v2-sregTM gives Ag6 Au2 Mn1 (P-1) (ε_[100] = +1%, uniaxial) a net magnetization of 0.47 Bohr magnetons per atom.

r2SCAN+rVV10 gives Mn6SiGeC2 (I-42m) (+3% biaxial strain in the (001) plane) a net magnetization of 1.52 Bohr magnetons per atom.